First-principles data

With HSE06, we obtain for one N atom replacing one O atom in amorphous In-Ga-Zn oxide (In:Ga:Zn atomic ratio 2:1:2) (in place of an O atom that was bonded to two Zn (1.93, 1.93 Å) and two In (2.16, 2.22 Å)) (remark: a learned potential made the glass; not checked against measurements, and a related check on crystals missed; a single hole may be bound too weakly; one site in one model) a correlation energy U including structural relaxation of -0.14 eV.